Computed values

Compound, Case, Functional, Remark, Result
hydroxylated α-quartz SiO2(0001) with 9.7 geminal silanols per nm², "etch step (*O)2Si(OH)2 + HF(g) + NH3(g) → (*O)SiF(OH)2 + *OH + NH3(g) (HF breaking the Si-O back bond, with NH3 as the proton's relay), cell area 1.44 nm²", rev-vdW-DF2//r2SCAN+rVV10, r2SCAN+rVV10 missed its lab check on barriers; a lower path may exist, "activation energy from the adsorbed state 1.41 eV; relative energy of the transition state, with the separated reactants as zero 0.21 eV; reverse reaction barrier with an intermediate as the initial state 0.67 eV"
(111) surface of silicon with one H atop every top-layer Si atom, "etch step (*Si)SiH2(OH) + HF(g) → *SiH + SiH2F(OH)(g) (HF breaking the last Si-Si back bond), cell area 1.15 nm²", ωB97M-V//r2SCAN+rVV10, r2SCAN+rVV10 missed its lab check on barriers, "activation energy from the adsorbed state 1.68 eV; relative energy of the transition state, with the separated reactants as zero 1.28 eV; reverse activation energy from the adsorbed products 2.80 eV"